- PbMn₄Se₂Te₃ [I4̄m2], in the PbCd₄Se₂Te₃ lattice: r2SCAN largest spin moment on one atom 4.521 μB
- TiSiC₂ [P4̄m2]: HSE06 volume 11.7 Å³ per atom
- Hg₇In [Fm3̄m]: LDA calculated band gap 0.00 eV
- Ca₂HfBiO₆ [C2/m]: PBEsol formation energy -2.65 eV per atom
- NbSTe [Cm]: r2SCAN (remark: doubtful: the average over energy may be far from the value at the Fermi level itself, and can even change the other way) density of states within about 0.4 eV of the Fermi level 0.627 states/eV per atom
- Ba₃Sr₅Ti₈O₂₄ [P4/mmm], under biaxial strain of +1.5% in the (110) plane: PET-OMat-S+D3(BJ) (machine-learned potential) energy relative to the unstrained cell 5.292 meV/atom, mean in-plane stress, positive in tension 4.667 GPa
- Zr6CuP2 [P-62m]: PET-MAD-S 1.6 (machine-learned potential) bulk modulus 125 GPa
- Hf₃GeN [Cmcm]: PBEsol formation energy -1.26 eV per atom